Computed values

When V3Sb4 (space group C2/m) is calculated with DFT-r2SCAN, the crystallographic density D_x is 6.73 g/cc, the formation energy ΔE_cp relative to the most competing phases is 105 meV atom⁻¹, the E_coh is 3.60 eV/atom and the total DOS at the Fermi energy is 0.38 per eV per atom.
We ran r2SCAN, against HSE06's band edges on Li at an interstitial site in thoreaulite (SnTa2O6) and found that its donor level below the CBM is 0.25 eV and its ionization energy of the deepest defect level, measured from the nearer band edge is 0.25 eV.
We ran RPBE on the orthorhombic ZrNiZn4(001) surface (space group Pmma) and found that its E_ads(O) from RPBE is -2.05 eV, its ΔE_CO* (RPBE) is -1.68 eV and its E_ads(O) − E_ads(CO) (RPBE) is -0.36 eV.
We ran DFT (LDA) on rhombohedral bismuth selenide (space group R-3m) and found that its weighted surface energy of the Wulff shape is 0.27 J/m2, its percentage of total facet area from the dominant form in the equilibrium morphology is 58 %, its equilibrium morphology flatness is 3.44, its elongation ratio of the Wulff shape is 1, its sphericity of the equilibrium crystal shape is 0.712 and its formation energy of a 5-nanometer particle is -0.289 eV/atom.
We ran DFT-r2SCAN on cubic MgAg2Cd (space group Fm-3m) and found that its E_form is -0.16 eV/atom.
We ran DFT-HSE06 on monoclinic Sn3WO6 (space group C2/c) and found that its atomic volume is 16.9 Å^3/atom.
We ran DFT-r2SCAN on the rhombohedral Fe3GaN(10-11) surface (space group R-3m) and found that its r2SCAN molecular adsorption energy of H2 is -0.31 eV.
We ran DFT-r2SCAN on triclinic MnAu3(IO3)6 (space group P-1) (remark: the magnetic order is undecided) and found that its magnetization M is 0.14 Bohr magnetons per atom.
When rhombohedral Mn2AlCr3S8 (space group R-3m) is calculated with DFT-r2SCAN, the incompressibility is 89 GPa.
When orthorhombic ScSbTe3 (space group Pnma) is calculated with derived from HSE06, and from the study of doping limits (r2SCAN+rVV10, against HSE06's band edges), the energy span from the hole-doping limit to the electron-doping limit is 1.12 eV.
We ran r2SCAN+rVV10 on the orthorhombic CsLuCdTe3(010) surface (space group Cmcm) (remark: may be polar) and found that its surface energy per unit area is 0.63 J/m2.
When Cr12P7 (space group P-6) (no spin) is calculated with r2SCAN+rVV10, the E_form is -0.26 eV/atom.
We ran a hydrogen-like model (on r2SCAN+rVV10's band mass) on Cd at an interstitial site in monoclinic Sn3S4 (space group C2/m) (remark: a hydrogen-like estimate) and found that its donor level below the CBM is 0.00 eV and its ionization energy of the deepest defect level, measured from the nearer band edge is 0.01 eV.
When tetragonal NbNi6Te2 (space group I-4m2) is calculated with DFT-r2SCAN, the atomic volume is 15.7 Å^3/atom.
We ran DFT-r2SCAN on rhombohedral La2Zn12Al5 (space group R-3m) and found that its magnetization M is 0.00 Bohr magnetons per atom.
When the tetragonal Ag2HgSnS4(001) surface (space group I-42m) is calculated with DFT-r2SCAN, the surface energy per unit area is 0.27 J/m2.